DFT results

Compound & Symmetry & System & Theory & Remark & Result \\
\hline
diamond cubic Si & Fd-3m & N on Si's site next to a vacancy of Si, in its lowest form at each charge & DD-r2SCAN & the spin is unsure & lowest principal value of the elastic dipole (positive if it expands the crystal) (charge -1, Fermi level at the valence band top) -42.9 eV; middle principal value of the elastic dipole (positive if it expands the crystal) (charge -1, Fermi level at the valence band top) -23.7 eV; highest principal value of the elastic dipole (positive if it expands the crystal) (charge -1, Fermi level at the valence band top) -7.6 eV \\
reaction Ru(EtCp)(dmpd)* → Ru(EtCp)* + dmpd* on Ru(0001) & - & dmpd: 2,4-dimethylpentadienyl & harmonic transition-state theory on r2SCAN+rVV10//rev-vdW-DF2 & the same calculation in rev-vdW-DF2 missed its lab check on barriers; an adsorbed state has a lower form, perhaps behind a barrier; only an estimate, as no saddle converged & log10 of the forward rate constant in s⁻¹ (200 °C) 4.3; log10 of the forward rate constant in s⁻¹ (300 °C) 5.8; log10 of the forward rate constant in s⁻¹ (400 °C) 6.8 \\
CH2NC(a) → CHNC(a) + H(a) on the Ni(111) facet & - & - & optB88-vdW//rev-vdW-DF2 & not checked against measurements & reaction energy (each species adsorbed separately) 0.28 eV \\
a-InGaZnO4 obtained at a quenching rate of 270 K ps⁻¹ & - & In atom (bonded to 5 O; 3.85 Å from the defect) at interstitial H (charge -1; as H on metal; nearest metals Ga at 1.6 Å, Zn at 2.3 Å, Zn at 2.5 Å, In at 3.1 Å and Ga at 3.1 Å) & LAK on r2SCAN geometries & such values missed their lab check, which had only other elements; a learned potential made the glass; usually not the lowest form at this charge & quadrupole coupling C_Q of ¹¹⁵In -277 MHz \\
monoclinic ZrO2 & P2_1/c, #14 & Sr substituting for Zr, charge -2, atom: Zr with 7 O at 1.95 to 2.29 Å, 4.0 Å from the defect & PBEsol ΔSCF on r2SCAN geometries & such values missed their lab check, which had only other elements & core-level Zr 3d binding-energy shift (relative to the perfect crystal) -0.51 eV \\
the gas-phase protolysis SiCl(CH3)3 + HI → SiI(CH3)3 + HCl & - & - & PW6B95-D3(BJ)//ωB97X-D3(BJ) & - & reaction enthalpy at 298 K 15.5 kJ/mol \\
V2H & I41/amd & r2SCAN structure & LAK + Boltzmann transport with a constant mean free path & the same calculation in r2SCAN missed its lab check & apparent carrier density from the size of the mean Hall coefficient at 295 K 4.15 ×10²² cm⁻³; Hall mobility at 295 K per nm of mean free path 1.92 cm²/(V s) \\
bilayer SnSe2 stacked AbC AcB with one layer rotated in plane by 180° & - & registry given bottom first, anions in caps, applied Ez = D/ε0 with z pointing up, frozen ions & rev-vdW-DF2 & not checked against measurements & out-of-plane electronic polarizability per area over ε0 (slope of the potential step against the field) 11.00 Å \\
amorphous SiO2 with 4.1 OH per nm² & - & C atom (in C9H24HfN3; bonded to 3 H and C; one of 3 alike) of the adsorbed product of the step O-H* + Hf(NEtMe)4 → O-Hf(NEtMe)3* + HNEtMe, coverage 0.69 per nm² & HSE06 ΔSCF on r2SCAN+rVV10 geometries & not checked against measurements; one small patch, and a learned potential made the glass; the surface is metastable, as it has a lower form; the product may have lower forms & core-level C 1s binding-energy shift (relative to C bonded to 3 H and C in gaseous Hf(NEtMe)4) 0.16 eV \\
model native oxide of Mo: a-MoO3, 4.1 OH nm⁻² & - & reaction O-H* + HfCp(OMe)3 → O-Hf(OMe)3* + CpH (HfCp(OMe)3 = (cyclopentadienyl)trimethoxohafnium), surface cell area 1.46 nm² & r2SCAN+rVV10 & one patch of a glass that a learned potential made & length of the new Hf-O bond in the product 2.06 Å \\
B-doped wurtzite AlN with B on 16.7% of cation sites & - & unstressed, one Al40B8N48 SQS, uniform polarity inversion across the flat-layer hexagonal state & r2SCAN+rVV10 & this method missed its lab check; real films switch at far lower fields & intrinsic coercive field from the path's steepest slope (forward) 33.4 MV/cm; intrinsic coercive field from the path's steepest slope (backward) 30.7 MV/cm \\
Ba-substituted polar orthorhombic ZrO2 with Ba on 6.25% of cation sites and 3.12% of the O sites vacant to compensate it & - & (001) film, εxx = εyy = -2%, single SQS cell (Zr30Ba2O62) & r2SCAN+rVV10 & - & mean Born effective charge of Ba 2.87 e; mean Born effective charge of Zr 5.33 e; mean Born effective charge of O -2.67 e \\
(110) slab in vacuum with 16 cation layers cleaved from bulk rock-salt MgO (space group Fm-3m) & - & before adsorption & r2SCAN+rVV10 & not checked against measurements & effective coordination number in cation layer 7 (counted from the surface, mean of both faces) 6.0; effective coordination number in cation layer 8 (counted from the surface, mean of both faces) 6.0 \\
oxygen vacancy (V_O) in the vicinity of the GeO2/Ge(001) interface & - & layer: amorphous GeO2, distance from interface 2: 0.1 Å, bonded atoms: 2 Ge & DFT-r2SCAN & one site in one model; shallow levels aren't counted & stable charge across the gap of Ge 0.00 e \\
amorphous Si3N4 with 4.3 NH2 and 4.3 NH per 100 Å² of surface & - & reaction [C4H11N]* + HfCl4 → [C4H11N]·HfCl4 at a full inhibitor layer of butylamine (bound by BuNH2 → C4H11N*; 1.7 per nm²), less one molecule per cell,, 1.16 nm² surface unit cell, gas-phase pressure of 10 Pa & transition-state theory on rev-vdW-DF2//r2SCAN+rVV10 & not checked against measurements; its edge-sharing tetrahedra may be unusually reactive; one patch of a glass that a learned potential made; the reference layer relaxed to a lower form; the slab has a lower form; with estimated vibrations & log10 of the rate constant of the reaction from the adsorbed state in s⁻¹ (250 °C) -8.6 \\
a-Si2N2O with mixed termination (1.7 NH2 + 3.4 OH + 3.4 NH per nm²) & - & reaction Ru(tmm)(CO)3 → Ru(tmm)(CO)2* + CO (Ru(tmm)(CO)3 = tricarbonyl(trimethylenemethane)ruthenium), 1.18 nm² surface unit cell, gas-phase pressure of 10 Pa & transition-state theory on rev-vdW-DF2//r2SCAN+rVV10 & not checked against measurements; its edge-sharing tetrahedra may be unusually reactive; one patch of a glass that a learned potential made; the slab has a lower form; with estimated vibrations & Arrhenius activation energy of desorption of the gaseous product (250 °C) 0.17 eV; log10 of the rate constant of desorption of the gaseous product in s⁻¹ (250 °C) 11.8 \\
Cu4CsS3 & P4/mmm, #123 & r²SCAN geometry & r2SCAN with spin–orbit coupling + Boltzmann transport with a constant relaxation time & the same calculation in r2SCAN missed its lab check on Hall coefficients for a constant mean free path; so anisotropic that a polycrystal's value can lie far from the mean & ordinary weak-field Hall coefficient at 295 K (negative if electron-like) (field along a) 4.54 ×10⁻¹⁰ m³/C; ordinary weak-field Hall coefficient at 295 K (negative if electron-like) (field along c) 6.29 ×10⁻¹⁰ m³/C; ordinary weak-field Hall coefficient at 295 K (negative if electron-like) (averaged over directions) 5.12 ×10⁻¹⁰ m³/C \\
gas-phase reaction Hf(vinyl)(NMe2)3 → HfH(NMe2)3 + C2H2 & - & - & PBE0-D3(BJ) & not checked against measurements & activation enthalpy at 298 K (one step) 200.6 kJ/mol; activation entropy at 298 K and 1 bar (one step) -11 J/(mol K) \\
gas-phase reaction AlHMe2 + HF → AlHMeF + CH4 & - & - & transition-state theory on r2SCAN-D4//PBE0-D3(BJ) & not checked against measurements; the reactants first form a complex; the barrier from the reactants' complex may be much higher & log10 of the rate per molecule in s⁻¹ under 100 Pa of the co-reactant (300 °C) 6.5; log10 of the rate per molecule in s⁻¹ under 100 Pa of the co-reactant (400 °C) 6.0 \\
α-AlF3(01-12) at its fivefold-coordinated site & - & reaction Al* + 3 F* + Hacnac(g) → Al vacancy + AlF2(acnac)(g) + HF(g) (acnac = 4-iminopent-2-en-2-olate) at a top Al atom (originally bonded to 5 F), 1.92 nm² supercell & r2SCAN+rVV10 & this method missed its lab check on which materials etch & overall reaction energy per atom removed 4.61 eV \\
surface step MoH2* + H* ⟶ MoH* + H2* on Mo3Si(110) terminated by Si & - & - & RPBE//rev-vdW-DF2 & this method puts whole depositions too far uphill & reaction energy (each species adsorbed separately) -0.06 eV \\
wurtzite AlN & P63mc & N on Al's site, charge -2, spin 1, about Cs symmetry, nucleus: N with 1 N at 1.33 Å and 3 Al at 1.92 to 1.93 Å, 1.33 Å from the atom with the most spin & r2SCAN on HSE06 geometries & - & quadrupole coupling eQVzz/h of ¹⁴N 2.17 MHz; net spin on the atom (in its Voronoi cell) 0.300 electrons \\
4H-SiC & P63mc & B on Si's site next to a vacancy of Si, on the hexagonal site of Si and the hexagonal site of Si, net spin 1 μB at charge 0 and 0 μB at charge -1 & DD-r2SCAN & the same atoms are lower as another defect; may be a broken-symmetry spin state; the spin is unsure; such barriers missed their lab check, and real ones can be far lower & Marcus capture barrier (electron capture at charge 0) 1.60 eV; classical capture barrier from the configuration-coordinate curves (hole capture at charge -1) 0.40 eV; Marcus capture barrier (hole capture at charge -1) 0.10 eV \\
O vacancy in an Mo(110)-electrode stack of amorphous SiO2 holding 1.8 more O per nm² & - & d = 1.7 Å from the electrode's outermost plane, interface 1, 2 Mo + 1 Si coordination, 8.9×10¹³ cm^-2 & DFT-PBEsol & one site in one model; only metastable here; includes a wider rearrangement of the stack; not checked against measurements & formation energy at the electrode's Fermi level (against O2 molecules) 4.26 eV; scavenging energy to move this site's O into the electrode (negative if favourable) (between the electrode's inner atoms) 3.33 eV; energy to move this site's O to the nearer interface (negative if favourable) 0.17 eV \\
Σ51 (551)[1-10] symmetric tilt grain boundary in CsCl-type RuAl & - & - & DFT-r2SCAN & not checked against measurements; the work of separation may be too high; may not be converged; may depend on the cell's size & work of separation 3.59 J/m² \\
hydroxylated hexagonal La2O3(0001), with 10.0 OH per nm² & - & full inhibitor layer of aniline (bound by aniline + OH* → C6H6N* + H2O), 1.20 nm² cell, 3.3 molecules per nm² & HSE06-D3(BJ)//r2SCAN+rVV10 & r2SCAN+rVV10 missed its lab check on layers' densities and losses; sensitive to the site; the full layer is unfavourable at 200 °C and 100 Pa; the slab has a lower form & mean reaction energy per molecule 0.14 eV; reaction energy of putting back the most weakly held molecule 0.49 eV \\
aqueous cleavage of the Hf-O bond of Hf(OH)3-OTi(OH)3 (a cluster model of doped or mixed HfO2) by F⁻ & - & with 3 extra explicit water molecules and 1 M etchant, route where the new group first attaches to the metal & ωB97M-V/SMD//B3LYP-D4 & this method missed its lab check; includes the metal's uptake of water; the metal may hold too few waters; forms with a further bridge, which can be much lower, were left out & electronic energy of the product complex relative to the separated reactants -135.3 kJ/mol \\
freestanding (110)-oriented HfO2 thin film 8 cation layers thick, cut from the ferroelectric orthorhombic Pca2_1 phase & - & polar axis: c, adsorbate: O as peroxide, atoms added per face per cell: 3, cell area: 36 Å² & r2SCAN+rVV10 & not checked against measurements & mean bond length of O bound to 3 cations (at the face with the higher vacuum level) 2.06 Å; mean Bader charge of O bound to 3 cations (at the face with the higher vacuum level) -1.29 e; mean bond length of peroxide O bound to 1 cation (at the face with the higher vacuum level) 1.97 Å; mean Bader charge of peroxide O bound to 1 cation (at the face with the higher vacuum level) -0.61 e; mean bond length of peroxide O bound to 2 cations (at the face with the higher vacuum level) 2.17 Å; mean Bader charge of peroxide O bound to 2 cations (at the face with the higher vacuum level) -0.64 e \\
surface step cyclo[C(CHCH3)CHCHCHCH]* → cyclo[C(CHCH2)CHCHCHCH]* + H* on the Ni-terminated δ-Ni2Si(100) surface, axes b < a < c & - & - & harmonic transition-state theory on rev-vdW-DF2 & this method missed its lab check on barriers & log10 of the forward rate constant in s⁻¹ (200 °C) 5.9; log10 of the forward rate constant in s⁻¹ (300 °C) 7.1; log10 of the forward rate constant in s⁻¹ (400 °C) 8.0; log10 of the backward rate constant in s⁻¹ (300 °C, per site at unit coverages) 7.7; log10 of the reaction probability per collision from the gas (300 °C) 0.0 \\
BN adsorbed on Si-terminated NbSi2(10-12) & - & - & rev-vdW-DF2 & - & net Bader charge on the adsorbate -1.87 e; work function change on adsorption (one adsorbate per 1.53 nm²) -0.08 eV; highest harmonic wavenumber of the adsorbate 1190 cm-1 \\
wurtzite CoO(0001) with 5.7 bridging OH per nm² (a model of cobalt's native oxide) & - & reaction O-H* + HfCl4 → O-HfCl3* + HCl, 1.40 nm² cell, gas at 10 Pa & transition-state theory on HSE06-D3(BJ)//r2SCAN+rVV10 & not checked against measurements; other bonds change too; with estimated vibrations & Arrhenius activation energy of desorption of the gaseous product (250 °C) 0.33 eV; log10 of the rate constant of desorption of the gaseous product in s⁻¹ (250 °C) 12.7 \\
a-InGaO (In:Ga = 1:5) & - & Ga atom (neighbours O at 1.84, 1.85, 1.86 and 1.89 Å; nearest metal Ga at 3.28 Å; 3.02 Å from the defect) at interstitial H (charge 0; as unbonded H; nearest metals Ga at 2.2 Å, Ga at 2.9 Å, Ga at 3.0 Å, Ga at 3.1 Å and Ga at 3.1 Å) & LAK on r2SCAN geometries & a learned potential made the glass; this form is never the stable one in HSE06 & net s spin on the atom (in its PAW sphere) -0.001 electrons; net p spin on the atom (in its PAW sphere) -0.001 electrons; net d spin on the atom (in its PAW sphere) 0.000 electrons \\